Simulation summary

With r²SCAN, we obtain for a single aluminum vacancy near the interface of fully strained Al₀.₅Ga₀.₅N on (0001)-oriented GaN (1.0 Å inside Al₀.₅Ga₀.₅N, measured from interface 2 with the N-polar (000-1) face of GaN, bonded to 4 N) (remark: one site in one model; a broken-symmetry spin state; the same calculation in HSE06 missed its lab check) an effective correlation energy U (charge 0) of 0.89 eV.

Calculations on a Si vacancy near the interface of SiO2 on Si(001) under 1.5% biaxial tension (2.1 Å into the Si from interface 1, at a site bonded to 4 Si) with r²SCAN (remark: one site in one model; the defect moves or rebonds away from this site; includes a wider rearrangement of the stack; its rebonding leaves an atom further out short of a bond; the same calculation in HSE06 missed its lab check) yield an effective correlation energy U (charge 0) of 0.49 eV.

With HSE06 (relaxed in HSE06), we obtain for self-trapped holes (a peroxide at charge +2) in amorphous In-Ga-Zn oxide (In:Ga:Zn = 2:1:2) (on atoms within a few Å of an O site at the valence band maximum, originally bonded to Zn at 1.91 Å, Zn at 1.95 Å, In at 2.04 Å and Zn at 2.22 Å) (remark: a learned potential made the glass; not checked against measurements, and a related check on crystals missed; one site in one model) an effective correlation energy U of -0.44 eV.

Calculations on a single O vacancy near where Al₂O₃ meets the As-terminated (001) face of GaAs (4.0 Å into amorphous Al₂O₃ from interface 1, the upper As-terminated GaAs(001) face against Al₂O₃, site bonded to 3 Al) with r²SCAN (remark: one site in one model; not converged with the cell's size; a lower structure may be missing; the same calculation in HSE06 missed its lab check) yield an effective correlation energy U (charge +1) of -0.77 eV.

Calculations on near-interface V_Ge in a SiO₂/Si₀.₅Ge₀.₅(001) stack (Si₀.₅Ge₀.₅ strained to the Si lattice) (6.2 angstroms inside the Si₀.₅Ge₀.₅ from interface 2, at a site with 2 Ge and 2 Si bonds) with TASK (remark: one site in one model; a nearby site is lower; a lower state of another sort isn't counted; not converged with the cell's size; the same calculation in HSE06 missed its lab check) yield an effective correlation energy U (charge -2) of 0.99 eV.

With TASK, we obtain for a Ge vacancy near the interface of HfO2 on Ge(001) (7.5 Å into the Ge from interface 1, the upper (001) face of Ge against HfO2, at a site bonded to 4 Ge) (remark: one site in one model; not converged with the cell's size; an unsure charge correction; the same calculation in HSE06 missed its lab check) an effective correlation energy U (charge -3) of 0.35 eV.

With TASK, we obtain for the Zn_Si substitutional defect near the amorphous SiO₂–amorphous InGaZnO₄ interface, model 2 (layer: amorphous SiO₂, distance from interface 2: 5.7 Å, bonded atoms: 4 O) (remark: one site in one model; involves a charge at which the stack's own anions bond to each other; not converged with the cell's size; the same calculation in HSE06 missed its lab check) an effective correlation energy U (charge -1) of 0.68 eV.

With HSE06, we obtain for a Ge vacancy near the interface of a pseudomorphic Ge layer grown on Si(001) (0.7 Å into the Ge from interface 1, at a site bonded to 2 Ge + 2 Si) (remark: one site in one model; this method missed its lab check) an effective correlation energy U (charge -1) of 0.20 eV.

Calculations on the C interstitial near the SiO₂/4H-SiC(1-100) interface (2.4 Å from interface 1 inside 4H-SiC, 1 C + 2 Si bonds in charge state +2, 1 C + 3 Si in charge state -2) with HSE06 (remark: one site in one model; the defect moves or rebonds away from this site; its depth differs with its charge; this method missed its lab check) yield an effective correlation energy U (charge +1) of 0.57 eV, an effective correlation energy U (charge 0) of 1.12 eV and an effective correlation energy U (charge -1) of 0.38 eV.

Calculations on a near-interface Si vacancy, HfO₂/SiO₂ on (110) Si (0.8 Å into the Si from interface 1, the upper (110) face of Si against SiO2, at a site bonded to 1 O + 3 Si) with r²SCAN (remark: one site in one model; includes a wider rearrangement of the stack; the carrier is trapped on other atoms nearby; the same calculation in HSE06 missed its lab check) yield an effective correlation energy U (charge 0) of 1.60 eV and an effective correlation energy U (charge -1) of 0.27 eV.

With HSE06, we obtain for a Si vacancy near the interface of SiO2 on Si0.75Ge0.25(110) strained to Si (2.9 Å into the Si0.75Ge0.25 from interface 1, at a site bonded to 2 Ge + 2 Si) (remark: one site in one model; includes a wider rearrangement of the stack; the carrier is trapped on other atoms nearby; its rebonding leaves an atom further out short of a bond; not converged with the cell's size; this method missed its lab check) an effective correlation energy U (charge 0) of 0.99 eV and an effective correlation energy U (charge -1) of -0.08 eV.

Calculations on an As vacancy near the interface of pseudomorphic Al0.25Ga0.75As on GaAs(001) (7.8 Å into the Al0.25Ga0.75As from interface 2, at a site bonded to 1 Al + 3 Ga) with TASK (remark: one site in one model; not converged with the cell's size; the same calculation in HSE06 missed its lab check) yield an effective correlation energy U (charge -1) of 0.44 eV and an effective correlation energy U (charge -2) of 0.01 eV.

With HISS, we obtain for a single O vacancy near where Al₂O₃ meets the As-terminated (001) face of In₀.₅Ga₀.₅As (3.6 Å into the amorphous Al2O3 from interface 2, the lower As-terminated (001) face of In0.5Ga0.5As against Al2O3, at a site bonded to 3 Al) (remark: one site in one model; includes a wider rearrangement of the stack; not converged with the cell's size; a lower structure may be missing; the same calculation in HSE06 missed its lab check) an effective correlation energy U (charge +1) of -1.58 eV.

With HISS, we obtain for interstitial O near the interface of amorphous HfO2 on amorphous SiO2 (4.0 Å into the amorphous SiO2 from interface 1, bonded to 2 O at charge +2, bonded to 3 Hf at charge -2) (remark: one site in one model; the defect moves or rebonds away from this site; not converged with the cell's size; its depth differs with its charge; the same calculation in HSE06 missed its lab check) an effective correlation energy U (charge -1) of -0.94 eV.

With TASK, we obtain for a Ga vacancy near the interface of SiO2 on the polar faces of GaN (0.6 Å into the GaN from interface 1, the Ga face, (0001), of GaN against SiO2, at a site bonded to 3 N + 1 O) (remark: one site in one model; includes a wider rearrangement of the stack; the carrier is trapped on other atoms nearby; the same calculation in HSE06 missed its lab check) an effective correlation energy U (charge +1) of 2.67 eV.

Calculations on interstitial H near the interface of Si3N4 on Si(111) (0.8 Å into the amorphous Si3N4 from interface 2, bonded to 1 N at charge +1, bonded to 1 Si at charge -1) with r²SCAN (remark: one site in one model; the H stays a proton, with its electrons on the stack's own atoms; the same calculation in HSE06 missed its lab check) yield an effective correlation energy U (charge 0) of 0.23 eV.

With TASK, we obtain for interstitial O near the interface of ZrO₂/SiO₂ on Si(001) (within the amorphous SiO₂ layer, 0.9 Å from its boundary with the upper (001) face of Si (interface 1), q = +1: bound to 2 Si, q = -2: bound to 2 Si) (remark: one site in one model; its rebonding leaves an atom further out short of a bond; the defect moves or rebonds away from this site; not converged with the cell's size; the same calculation in HSE06 missed its lab check) an effective correlation energy U (charge 0) of 0.79 eV.

Calculations on an Al vacancy in the near-interface region of Si₃N₄ on polar-face Al₀.₂₅Ga₀.₇₅N (5.8 Å from interface 1 toward the Al₀.₂₅Ga₀.₇₅N bulk, metal-polar (0001) Al₀.₂₅Ga₀.₇₅N/Si₃N₄ boundary, bonds to 4 N) with HISS (remark: one site in one model; a broken-symmetry spin state; the same calculation in HSE06 missed its lab check) yield an effective correlation energy U (charge 0) of 0.37 eV.

Calculations on H at an interstitial site near the interface between the MoS₂ monolayer and its amorphous HfO₂ overlayer (depth 0.4 Å in 1L-MoS₂ (from interface 2), 1 O neighbours at q = +1, 1 Hf neighbours at q = -1) with r2SCAN+rVV10 (remark: one site in one model; the same calculation in HSE06 missed its lab check) yield an effective correlation energy U (charge 0) of -2.47 eV.

With HSE06, we obtain for (O₂)_i in amorphous In–Ga–Zn–O (In:Ga:Zn = 5:1:3) (mean of void-adjacent sites) (remark: a learned potential made the glass; not checked against measurements, and a related check on crystals missed) an effective correlation energy U of 0.52 eV.

Calculations on O interstitial near the amorphous ZrO₂/amorphous Al₂O₃ interface (3.2 Å from interface 2 in a-ZrO₂, bonded to 2 O for q = +2 and to 3 Zr for q = -2) with HISS (remark: one site in one model; the defect moves or rebonds away from this site; its depth differs with its charge; the same calculation in HSE06 missed its lab check) yield an effective correlation energy U (charge 0) of 0.74 eV and an effective correlation energy U (charge -1) of -0.41 eV.

With HISS, we obtain for O interstitial near the amorphous HfO₂/amorphous InGa₃Zn₂O₈ interface (interface 2, depth 3.4 Å into a-HfO₂, CN(Hf) = 2 and CN(O) = 1 for charge +2, CN(Hf) = 3 for charge -2) (remark: one site in one model; the defect moves or rebonds away from this site; its depth differs with its charge; the same calculation in HSE06 missed its lab check) an effective correlation energy U (charge -1) of -0.48 eV.

With TASK, we obtain for a Si vacancy near the interface of HfO2/SiO2 on Si0.75Ge0.25(001) strained to Si (4.5 Å into the Si0.75Ge0.25 from interface 4, the lower (001) face of Si0.75Ge0.25 against SiO2, at a site bonded to 1 Ge + 3 Si) (remark: one site in one model; includes a wider rearrangement of the stack; not converged with the cell's size; the same calculation in HSE06 missed its lab check) an effective correlation energy U (charge +1) of 0.30 eV, an effective correlation energy U (charge 0) of 0.42 eV and an effective correlation energy U (charge -1) of 0.50 eV.

With HISS, we obtain for near-interface Zn_Hf in an a-HfO₂/a-InGaZn₄O₇ stack (layer: amorphous HfO₂, distance from interface 1: 2.5 Å, bonded atoms: 7 O) (remark: one site in one model; the same calculation in HSE06 missed its lab check) an effective correlation energy U (charge 0) of 0.51 eV and an effective correlation energy U (charge -1) of -0.13 eV.